Within r²SCAN+D3(BJ), C2H8ClNOGe [P-1] is found to have an electron effective mass m* of 1.08 mₑ. Ti2CoSi2 [P4/mbm] was studied in PBEsol+DMFT, where its max. long-lived d moment (PM state) equals 0.132 μB, its max. instantaneous d moment equals 1.631 μB and its effective mass enhancement equals 1.251.